DFT results

gas-phase dissociation SiH(NHtBu)⁻ → SiH⁻ + NHtBu by ωB97M-V//ωB97X-D3(BJ) (remark: not checked against measurements; more diffuse functions might bind the anion more; the ion is at best metastable) → fragmentation energy at 0 K 3.16 eV
O_i in a-InGaZnO₄ (quench rate 270 K/ps), charge -1, with O bonded to Zn at 2.13 Å, In at 2.22 Å, Zn at 2.25 Å, In at 2.32 Å by r2SCAN (remark: a learned potential made the glass; a lower form of another sort isn't counted) → Bader charge on that O atom -0.94 e
In₂O₃ with an amorphous structure, In atom (neighbours O at 2.11, 2.15, 2.17, 2.21 and 2.25 Å; H at 1.93 Å; nearest metal In at 3.23 Å; 1.93 Å from the defect) at an O vacancy holding two H (charge +2; as one H on metal and a hydroxyl; the missing O was bonded to 4 In; nearest metals In at 1.9 Å, In at 2.2 Å, In at 2.3 Å, In at 2.5 Å and In at 3.7 Å) by LAK on r2SCAN geometries (remark: such values missed their lab check, which had only other elements; a learned potential made the glass) → indium-115 quadrupolar coupling C_Q 82 MHz, asymmetry parameter η of the electric field gradient tensor 0.80
zinc-blende GaSb [F-43m] by r2SCAN + Boltzmann transport (3- and 4-phonon and isotope scattering) (remark: only informally compared with measurements) → lattice thermal conductivity κL at room temperature for a boundary mean free path of 20 nm 4.59 W m-1 K-1, lattice thermal conductivity κL at room temperature for a boundary mean free path of 100 nm 11.0 W m-1 K-1, lattice thermal conductivity κL at room temperature for a boundary mean free path of 1000 nm 23.5 W m-1 K-1
gas-phase dissociation V(vinyl)Cl3⁺ (rearranged) → V(vinyl)Cl2⁺ + Cl by ωB97M-V//ωB97X-D3(BJ) (remark: not checked against measurements; unsure, as CCSD(T) disagrees; a ground state's spin is unsure) → fragmentation energy at 0 K 3.12 eV
Si–N bond cleavage in Si(OH)₃-NH₂ (silicon nitride cluster model) via acid hydrolysis with aqueous H₃O⁺, 6 further explicit waters, etchant at 1 mol/L, an alternative to the lowest path found, associative path by ωB97M-V/SMD//B3LYP-D4 (remark: this method missed its lab check; ωB97M-V's Si-N barriers are far below those from measured etch rates) → Gibbs free energy of activation ΔG‡ at 25 °C for the greatest climb from the reactants or any previously reached minimum 32.5 kJ mol⁻¹
bare NiAl (110) substrate, surface Al atom (bonded to 6 Ni and 4 Al, and to C of the adsorbate; level with the adsorbate-free surface's top heavy atom) beside reacted InMe3 (split into C2H6In (on Al and Ni) and CH3 (on Al and Ni)), coverage 1.08 per nm² by RPBE ΔSCF on r2SCAN+rVV10 geometries (remark: its lab check passed, but had no case like this; other products may be lower) → Al 2p3/2 core-level shift with respect to the substrate line 0.24 eV
the reaction CH2OH* → HCHO* + H* on Al-terminated Al3Ta(110) by optB88-vdW//rev-vdW-DF2 (remark: not checked against measurements) → ΔEr (each adsorbed species calculated separately) -0.02 eV
the aqueous cleavage of the Si-N bond of Si(NH2)2F-NHSiH3 (a cluster model of silicon nitride) by HF2⁻, 2 further explicit waters, etchant at 1 mol/L, an alternative to the lowest path found, associative path by LC-ωPBE-D3(BJ)/SMD//B3LYP-D4 (remark: this method missed its lab check; ωB97M-V's Si-N barriers are far below those from measured etch rates) → Gibbs free energy of activation ΔG‡ at 25 °C for the greatest climb from the reactants or any previously reached minimum 62.9 kJ mol⁻¹
a-Si₃N₄ surface bearing 4.3 NH₂ groups and 4.3 NH groups per nm², reaction RuCpEt(CO)2 → Ru(C5H5)Et(CO)* + CO (RuCpEt(CO)2 = dicarbonyl(cyclopentadienyl)(ethyl)ruthenium) at a full inhibitor layer of acetic acid (bound by AcOH + NH2* → C2H3O2* + NH3; 4.3 per nm²), 1.16 nm² cell, gas at 10 Pa by transition-state theory on r2SCAN+rVV10 (remark: not checked against measurements; a higher saddle may lie on the way; its edge-sharing tetrahedra may be unusually reactive; no saddle was found; one patch of a glass that a learned potential made; the products lie above the transition state; the slab has a lower form; with estimated vibrations) → log₁₀ of the net reaction rate per surface site (s⁻¹) at 150 °C, side reactions ignored -29.4, log₁₀ of the net reaction rate per surface site (s⁻¹) at 250 °C, side reactions ignored -24.3, log₁₀ of the net reaction rate per surface site (s⁻¹) at 350 °C, side reactions ignored -20.7
OH-terminated amorphous SiO₂ (4.1 OH/nm²), reaction O-H* + (O)2SiCl2* → (O)3SiCl* + HCl (later ligand exchange; following O-H* + SiCl4 → O-SiCl3* + HCl and then O-H* + O-SiCl3* → (O)2SiCl2* + HCl; the grafted Si is bonded to two O of the surface), 1.45 nm² cell by r2SCAN+rVV10 (remark: one patch of a glass that a learned potential made) → E_ZPE(TS) − E_ZPE(initial state) -0.10 eV
gaseous TaF2Cl2⁺, singlet, cation of: dichlorodifluorotantalum by ωB97X-D3(BJ) → central atom–ligand distance d(Ta–F) 1.809 angstrom, central atom–ligand distance d(Ta–Cl) 2.199 angstrom, Cl-Ta-Cl bond angle 109 deg, narrowest Cl–Ta–F angle 109 deg, largest ∠Cl–Ta–F 110 deg, F-Ta-F bond angle 110 deg
aniline adsorbed on amorphous HfO2 with 6.7 F per nm², coverage 0.84 per nm², intact by r2SCAN+rVV10 (remark: not checked against measurements; one small patch, and a learned potential made the glass; the surface is metastable, as it has a lower form) → energy of adsorption, negative when adsorption is favorable -1.63 eV
CoAl [Pm-3m], free-standing 4.99 nm thick (110) film, 25 atomic layers by PBEsol (remark: this method missed its lab check on elements' work functions) → work function 4.95 eV
gaseous Pt(CH3)3Cl by ωB97X-D3(BJ) → permanent dipole moment 4.31 D
aqueous cleavage of the Hf-O bond of Hf(OH)3-OTi(OH)3 (a cluster model of doped or mixed HfO2) by H2O2 (keeping its O-O bond), 3 further explicit waters, etchant at 1 mol/L, a path on which the metal first binds the new group by ωB97M-V/C-PCM//B3LYP-D4 (remark: this method missed its lab check; the change with temperature is unreliable; the metal has fewer neighbors than in many solids, so may react far more easily than its film; the metal may hold too few waters; ωB97M-V's barriers on metals are below measured ones; forms with a further bridge, which can be much lower, were left out) → log10 of the pseudo-first-order Eyring rate constant per bond in s⁻¹ at 80 °C and 1 mol/L etchant -1.9